First-principles data

compound; case; method; result
transition state of the gas-phase protolysis RhCp(CO)2 + HBr → RhBr(CO)2 + CpH; singlet pathway; ωB97X-D3(BJ); "forming H–C bond length 1.32 Å; Mayer bond order of the forming H-C bond 0.50"
transition state of the gas-phase protolysis NbH3Cp2 + CH3OH → NbH3(CH3O)Cp + CpH; singlet pathway; ωB97X-D3(BJ); "forming H–C bond length 1.33 Å; Mayer bond order of the forming H-C bond 0.55"
the transition state of the gas-phase silylation Ni(CH2CHCH2)Cp + SiHCl3 → Ni(SiCl3)Cp + CH3CHCH2; singlet path; ωB97X-D3(BJ); "forming H–C bond length 1.69 Å; Mayer bond order of the forming H-C bond 0.22"
transition state of the gas-phase protolysis TaH3Cp2 + PH3 → TaH3(PH2)Cp + CpH; singlet pathway; ωB97X-D3(BJ); "forming H–C bond length 1.29 Å; Mayer bond order of the forming H-C bond 0.53"
pre-reactive complex for the protonolysis reaction Ta(CH3)3Cl2 + HCOOH → Ta(HCOO)(CH3)2Cl2 + CH4 in the gas phase; spin singlet; ωB97X-D3(BJ); "H–C separation for the bond created by the reaction 3.45 Å; Mayer bond order of the H–C bond formed in the reaction 0.00"
transition state of the gas-phase protolysis NbCp(CO)4 + HCl → NbCl(CO)4 + CpH; singlet pathway; ωB97X-D3(BJ); "forming H–C bond length 1.22 Å; Mayer bond order of the forming H-C bond 0.63"
the transition state of the gas-phase protolysis MoH2(EtCp)2 + CH3OH → MoH2(CH3O)(EtCp) + EtCpH; "singlet path; EtCpH: 1-ethylcyclopentadiene"; ωB97X-D3(BJ); "forming H–C bond length 1.34 Å; Mayer bond order of the forming H-C bond 0.55"
the reactant complex of the gas-phase protolysis Rh(C2H4)2Cp + HBr → Rh(C2H4)2Br + CpH; singlet; ωB97X-D3(BJ); "H–C separation for the bond created by the reaction 2.79 Å; Mayer bond order of the H–C bond formed in the reaction 0.00"